First-principles data

[DFT-PBEsol] Zn3Ga2Se6 in R3, As substituting for Se (site 1 of 4), 1 in 18: substitutional energy = 1.73 eV
[DFT-PBEsol] BiPd6Zr in P4/mmm, neutral antisite palladium on the bismuth sublattice (Pd_Bi), 32-atom cell, from the pure elements: defect formation energy = 0.21 eV